Crystal; Space group; Method; Heat of formation [eV per atom]; expt.
NaNO3; R32, No. 155; r²SCAN; -1.00; NaNO3 (R-3c): formation enthalpy -467.9 kJ/mol (298 K)
BaMgB2O5; C2; r²SCAN; -2.91; -
In3GaN2As2; Cm; PBEsol; -0.03; -
Mn3Fe intermetallic; Pm-3m, No. 221; RPA@r2SCAN; 0.10; -